[r2SCAN] CaMoO₆Sr₂ (P2₁/c, no. 14), vanadium substitutional on Mo, 1 in 4: a-axis length = 5.732 Å, lattice parameter b = 5.860 Å, unit cell dimension c = 9.953 Å, average bond length at the dopant site (6 nearest neighbors) = 1.879 Å, ΔV_atom/V_atom = -0.743 %
[HSE06] B₄NbTi₂ (Immm, no. 71), (010) surface plane, 8.1 Å film: N(E) within ~0.2 eV of E_F = 0.282 states/eV per atom